V_O with added Se near the a-SiO₂/a-InGaZnO₄ interface, d_int = 1.3 Å (in a-InGaZnO₄, from interface #1) by TASK (remark: one site in one model; one charge is only metastable; the glass itself may hold the carrier; the passivant doesn't stay bonded at the defect; includes a wider rearrangement of the stack; an unsure charge correction; the same calculation in HSE06 missed its lab check) => transition level above valence band of amorphous InGaZnO4 (+5/+4) -0.20 eV